Computed values

According to r2SCAN+rVV10, the etch step (*N)2(*NH)SiH + H2O(g) → (*N)2SiH(OH)···*NH2 (H2O adding across the Si-N back bond (to *NH)) on β-Si3N4(0001) with 6.0 NH2 and 6.0 NH per nm² (1.50 nm² cell) (remark: not checked against measurements) has an adsorption energy before reaction (negative if bound) of -0.45 eV and a reaction energy (from the separated reactants to the product) of 0.44 eV.
At the ωB97M-V/SMD//B3LYP-D4 level, the aqueous cleavage of the Si-O bond of Si(OSi(OH)3)2(OH)-OSi(OH)3 (a cluster model of SiO2) by F⁻ (3 further explicit waters, etchant at 1 mol/L, associative path) (remark: this method missed its lab check) shows an electronic energy of the reactant complex relative to the separated reactants of -90.6 kJ/mol, an electronic energy of the first transition state relative to the separated reactants (Si-F forms) of -65.1 kJ/mol, an electronic energy of the intermediate relative to the separated reactants (adduct) of -77.4 kJ/mol, an electronic energy of the second transition state relative to the separated reactants (Si-O breaks) of -44.9 kJ/mol and an electronic energy of the product complex relative to the separated reactants of -65.8 kJ/mol.
According to vdW-DF2, SnCl4 adsorbed on the clean Co(0001) surface (coverage 1.19 per nm², reacted: split into Sn (on Co) and 4 × Cl (on Co), 4 Sn-Cl bonds opened) (remark: the same calculation in r2SCAN+rVV10 missed its lab check) has a reactive adsorption energy from the gas (negative if exothermic) of -3.84 eV.
At the RPBE//rev-vdW-DF2 level, the reaction HfNCl2* + H* → HfNCl* + HCl* on the Hf/N-terminated HfN(100) surface (remark: the program warned about an electronic state; freeing the products takes more than this barrier; a much lower path may exist; only an estimate, as no saddle converged; a reactant or product has no intact minimum) shows an activation barrier from the separately adsorbed reactants of 3.11 eV.
According to r2SCAN+rVV10//PBE0-D3(BJ), the gas-phase reaction Mo(CH2CHCH2)Cp(CO)2 → Mo(CH2CHCH2)(CO)2 + Cp (remark: not checked against measurements; a ground state's spin is unsure) has a reaction enthalpy at 298 K of 458.6 kJ/mol.
At the ωB97X-D3(BJ) level, gaseous P(NMe2) (name: (dimethylamido)phosphorus) shows a P-N distance of 1.641 Å.
At the r2SCAN+rVV10 level, Sn(iPr)(NMe2)3 adsorbed on bare Cu(111) (coverage 0.67 per nm², intact) (remark: partly dissociated, with a bond stretched by over 18%; at best metastable, as a reacted form is lower in r2SCAN+rVV10) shows a shortest bond from adsorbate Sn to surface Cu of 2.69 Å, a shortest bond from adsorbate N to surface Cu of 2.00 Å, a largest change in Sn-N bond length on adsorption of 0.470 Å, a largest change in Sn-C bond length on adsorption of 0.056 Å and a largest change in C-N bond length on adsorption of 0.015 Å.
At the LC-ωPBE-D3(BJ)/SMD//B3LYP-D4 level, Si–N bond cleavage in the silicon oxynitride cluster model Si(NHSiH3)(OSiH3)(OH)-NHSiH3 by F⁻ in aqueous solution (3 further explicit waters, etchant at 1 mol/L, associative path) (remark: this method missed its lab check) shows a Gibbs energy of the product complex relative to the separated reactants (25 °C) of 10.6 kJ/mol.
According to LAK on r2SCAN geometries, an In atom (bonded to 6 O; 3.91 Å from the defect) at an O vacancy (charge 0; the missing O was bonded to 2 In and 1 Zn; nearest metals In at 1.7 Å, In at 1.9 Å, Zn at 2.1 Å, In at 3.4 Å and In at 3.5 Å) in amorphous mixed oxide of indium, gallium and zinc in the atomic proportions 10:1:1 (remark: such values missed their lab check, which had only other elements; a learned potential made the glass; it may ionize in a larger cell) has a quadrupole coupling C_Q of ¹¹⁵In of 239 MHz.
According to ωB97M-V/SMD//B3LYP-D4, the nucleophilic cleavage by F⁻ of the Si–N bond in the Si(NH2)3-NHSiF3 cluster model of Si3N4 in aqueous media (3 further explicit waters, etchant at 1 mol/L, associative path) (remark: this method missed its lab check) has a Gibbs energy of the reactant complex relative to the separated reactants (25 °C) of 25.4 kJ/mol, a Gibbs energy of the first transition state relative to the separated reactants (Si-F forms, 25 °C) of 52.8 kJ/mol, a Gibbs energy of the intermediate relative to the separated reactants (adduct, 25 °C) of 39.7 kJ/mol, a Gibbs energy of the second transition state relative to the separated reactants (Si-N breaks, 25 °C) of 79.1 kJ/mol and a Gibbs energy of the product complex relative to the separated reactants (25 °C) of 20.4 kJ/mol.
At the r2SCAN+rVV10 level, a free-standing (101) film of 6 cation layers cut from tetragonal (P42/nmc) Hf0.5Zr0.5O2 (indexed on a 3.6 × 3.6 × 5.2 Å cell, Hf and Zr in alternate planes, bare, doped with 1 La for Hf and 1 interstitial H per 45 Å² cell, dopants in the outermost cation layer) (remark: not checked against measurements; the k-mesh can miss a band edge) shows an ionisation energy (face near the dopants) of 5.90 eV, an ionisation energy (far face) of 7.15 eV, an electron affinity (face near the dopants) of 1.57 eV, an electron affinity (far face) of 2.81 eV and a computed band gap (counting any surface states) of 4.33 eV.
At the rev-vdW-DF2 level, Si_Mo in Mo(111) (site depth 2.5 Å) (remark: this method missed its lab check on pure metals; run without spin, though it may be magnetic) shows a substitution energy (Si taken from solid Si, Mo returned to solid Mo) of -0.05 eV and a segregation energy (from the like site 5.2 Å deep, negative if this site is favored) of 0.04 eV.
At the HSE06+rVV10 on r2SCAN+rVV10 geometries level, Au adatom on free-standing graphene with a hexavacancy (one six-membered ring missing) whose 6 rim atoms are replaced by N (remark: the same calculation in r2SCAN+rVV10 missed its lab check) shows a binding energy (at its deepest site, against the free atom, positive if bound) of 2.22 eV and an energy relative to an adatom on the pristine sheet (at its deepest site) of -1.91 eV.
At the r2SCAN+rVV10 on rescaled r2SCAN geometries level, hydrogen at an interstitial site in palladium (Pd) in #225 (most stable site, H taken from H2 gas) (remark: run without spin, though r2SCAN would give the crystal moments) shows a solution energy (without zero-point energy) of -0.12 eV and a solution energy (with zero-point energy from r2SCAN) of -0.20 eV.
According to r2SCAN ΔSCF on r2SCAN+rVV10 geometries, an O atom (bonded to C, and to Mg of the surface; accepting an H bond from O) of intact adsorbed acetylacetone (enol) on bare, unpassivated (100) MgO (coverage 0.71 per nm²) (remark: not checked against measurements; at best metastable, as a reacted form is lower; less sure, as electrons probably drifted into a level that the hole pulls down) has a core-level O 1s binding-energy shift (relative to O bonded to C in gaseous Hacac) of -0.14 eV and a final-state (screening) part of the O 1s shift (relative to O bonded to C in gaseous Hacac) of -0.99 eV.
At the rev-vdW-DF2 level, RuO4 on O-precovered W(110) (half monolayer, threefold hollows, 2×1 periodicity) (coverage 0.88 per nm², reacted: split into RuO2 (on W) and 2 × O (on W), 2 Ru-O bonds opened) (remark: not checked against measurements; other products may be lower) shows a reactive adsorption energy from the gas (negative if exothermic) of -8.94 eV.
According to r2SCAN+rVV10, SiCl4 adsorbed on chlorinated α-Al2O3(0001), with 5.1 terminal Cl and 5.1 bridging OH per nm² (coverage 0.73 per nm², intact) has a shortest nonbonded distance from adsorbate Cl to surface Cl of 3.75 Å and a largest change in Si-Cl bond length on adsorption of 0.001 Å.
According to r2SCAN-D4//ωB97X-D3(BJ), the AsCl2 + F⁻ channel of DEA to gaseous AsFCl2 (remark: not checked against measurements) has a thermochemical threshold energy at 0 K of 1.22 eV.
According to HSE06-D3(BJ)//r2SCAN+rVV10, the reaction [C2H3O2]* + Ru(acac)2(CO)2 → [C2H3O2]Ru(acac)2(CO)* + CO (Ru(acac)2(CO)2 = bis(acetylacetonato)dicarbonylruthenium) at a full inhibitor layer of acetic acid (bound by AcOH + OH* → C2H3O2* + H2O; 3.4 per nm²) on amorphous SiO2 with 4.1×10¹⁴ OH/cm² (1.45 nm² cell) (remark: not checked against measurements; an unconfirmed saddle; one patch of a glass that a learned potential made; the slab has a lower form) has a transition-state energy (relative to the separated reactants) of 1.24 eV.
At the ωB97M-V//ωB97X-D3(BJ) level, the H-loss channel forming SO2⁻ in DEA to gaseous HSO2 (remark: not checked against measurements) shows a thermochemical threshold energy at 0 K of -0.45 eV.
According to TASK on r2SCAN geometries, Si3Ge (P-4m2) with In on 12.5% of the Ge sites (1.5×10²¹ cm⁻³) (ordered alloy, periodic array of neutral dopants, at the undoped r2SCAN lattice, no spin-orbit coupling) (remark: the same calculation in HSE06 missed its lab check) has a computed change in the band gap (undoped host with as many holes in jellium) of 0.034 eV, an optical effective mass (undoped host with as many holes in jellium) of 0.345 m_e and a unscreened plasma energy (undoped host with as many holes in jellium) of 2.45 eV.
At the r2SCAN+rVV10 level, the reaction Ge2H6(g) + Cl* → GeH3* + GeH3Cl(g) (exchange with a surface group; the two bonds swap partners) at a surface Ge atom next to Si on Si(001)-(2×1):Cl (2.36 nm² cell) shows a length of the new Ge-Ge bond in the product of 2.43 Å.
According to HSE06 (partly with r2SCAN force constants) + T-matrix and Boltzmann transport, a zirconium dopant on a carbon site in 4H-silicon carbide in #186 (4H polytype, quasi-cubic (k) C site, charge +2, Zr relaxed off the site, no free-carrier scattering, 1e20 defects/cm³) (remark: the same calculation in r2SCAN missed its lab check on dopants that give free carriers; the defect's scattering is probably a little low; from a small supercell, whose images affect the defect strongly) has a mean phonon-defect scattering rate from the force-constant change alone (2 THz) of 0.58 ns⁻¹, a mean phonon-defect scattering rate from the force-constant change alone (3 THz) of 3.8 ns⁻¹, a mean phonon-defect scattering rate from the force-constant change alone (4 THz) of 24 ns⁻¹, a mean phonon-defect scattering rate from the force-constant change alone (6 THz) of 140 ns⁻¹, a mean phonon-defect scattering rate from the force-constant change alone (8 THz) of 190 ns⁻¹ and a mean phonon-defect scattering rate from the force-constant change alone (12 THz) of 240 ns⁻¹.
According to CCSD(T)//ωB97X-D3(BJ), gaseous VMe (name: methylvanadium) (remark: not checked against measurements) has a vertical ionization energy of 6.79 eV, a vertical electron affinity of 0.75 eV, an adiabatic electron affinity of 0.78 eV and an anion vertical detachment energy of 0.79 eV.
At the r2SCAN+rVV10 level, wurtzite Al0.75Sc0.25N with Mg on 4.17% of the cation sites and O on 4.17% of the anion sites (stress-free, one quasi-random Al34Sc12Mg2N46O2 cell, lowest unconstrained path found for polarization reversal in 48 formula units) (remark: not checked against measurements) shows a switching barrier of 73.0 meV per formula unit.
According to DFT-LDA, tetragonal (P42/nmc) HfO2 with Ca on 3.12% of the cation sites and compensating vacancies on 1.56% of the O sites (clamped to the polar phase's (001) plane at -1% biaxial strain, in its own lowest orientation, one quasi-random Hf31CaO63 cell) (remark: not checked against measurements) has a mean optical permittivity of 5.15.
According to r2SCAN-D4/SMD//B3LYP-D4 with no outer waters, the aqueous conversion of [Si(C3H2O4)(C3H3O4)(OH)(H2O)2] (octahedral, singlet, ligand bound by 3 carboxyl O, protonated at carboxyl O) to [Si(C3H2O4)2(H2O)2] (octahedral, singlet, ligand bound by 4 carboxyl O) (balanced by liquid water; ligand, in any protonation state: malonate) (remark: not checked against measurements) has a standard Gibbs energy change at 25 °C of -1.0 kJ/mol.
At the r2SCAN+rVV10 level, single Al atom on suspended single-layer 1T-HfSe2 with one V_Se in the top face (where it lands from below) (remark: this method missed its lab check) shows a height above the sheet's mid-plane of -3.24 Å.
According to ωB97M-V//ωB97X-D3(BJ), the gas-phase dissociative electron attachment e⁻ + 4-NCC6H4NH2 → C7H5N2⁻ (SMILES N#Cc1ccc([NH])cc1) + H (parent molecule: 4-aminobenzonitrile) (remark: not checked against measurements) has a thermochemical threshold energy at 0 K of 1.55 eV.
At the LAK on r2SCAN geometries level, a Zn atom (neighbours O at 1.89, 1.93 and 2.01 Å; H at 1.72 Å; nearest metal Ga at 2.90 Å; 1.72 Å from the defect) at interstitial H (charge -1; as H on metal; nearest metals Zn at 1.7 Å, In at 2.2 Å, In at 2.2 Å, Ga at 2.9 Å and In at 3.3 Å) in amorphous InGaZnO4 with a low mass density of 4.75 g cm⁻³ (remark: such values missed their lab check; a learned potential made the glass; usually not the lowest form at this charge; includes a lasting rearrangement of the glass) shows a quadrupole coupling C_Q of ⁶⁷Zn of -18.4 MHz and a field-gradient asymmetry η of 0.47.
At the r2SCAN meta-GGA level, SiGe (F-43m) with Tl on 6.25% of the Ge sites (1.5×10²¹ cm⁻³) (ordered alloy, periodic array of neutral dopants, at the undoped r2SCAN lattice, no spin-orbit coupling) (remark: not checked against measurements) shows a Fermi level below the valence band edge (undoped host with as many holes in rigid bands) of 0.451 eV and a density of states at the Fermi level (undoped host with as many holes in rigid bands) of 5.5e+21 per eV per cm³.
According to r2SCAN+rVV10, aniline adsorbed on hydroxylated monoclinic HfO2(-111), with 2.3 terminal OH and 2.3 bridging OH per nm² (coverage 0.76 per nm², intact) (remark: not checked against measurements) has an adsorption energy (negative if bound) of -1.69 eV.